transition-state theory on HSE06-D3(BJ)//r²SCAN+rVV10 predicts that the reaction O-H* + Hf(OiPr)4 → O-Hf(OiPr)3* + iPrOH (Hf(OiPr)4 = tetraisopropoxohafnium) at a full inhibitor layer of bis(dimethylamino)dimethylsilane (bound by SiMe2(NMe2)2 + H* → SiC4H12N* + C2H7N; 1.7 per nm²), less one molecule per cell, on amorphous HfO2 with 6.7 OH per nm² (1.19 nm² cell, gas at 10 Pa) (remark: not checked against measurements; crowded by its periodic images; one patch of a glass that a learned potential made; with estimated vibrations) has a log10(net TOF / s⁻¹) at 150 °C, without competing reactions of 4.1, a log10(net TOF / s⁻¹) at 250 °C, without competing reactions of 4.1 and a log10(net TOF / s⁻¹) at 350 °C, without competing reactions of 4.0.